Computed values

## amorphous SnGaZnOx (Sn:Ga:Zn = 51:39:10)
r2SCAN+rVV10 results
remark: a learned potential made the glass; this method failed its lab check; its conductivities tend to be low
diffuson thermal conductivity (Allen-Feldman) at 300 K: 0.823 W/(m·K)
thermal diffusivity coefficient at 300 K: 0.328 mm²/s

## amorphous Zn40In28Hf18Ge14 oxide
r2SCAN+rVV10 results
remark: a learned potential made the glass; this method failed its lab check; its conductivities tend to be low
diffuson thermal conductivity (Allen-Feldman) at 300 K: 0.745 W/(m·K)
thermal diffusivity coefficient at 300 K: 0.289 mm²/s